Within DFT-r2SCAN, the F_i–F_i complex in Ge-I (at the measured lattice, charge 0, atom: Ge with 2 F at 1.94 to 2.15 Å and 3 Ge at 2.42 to 2.44 Å, 1.9 Å from the defect) is found to have a net Bader charge on Ge in the ground state of 0.62 e and a Δq_Bader(Ge) relative to the pristine bulk of 0.62 e.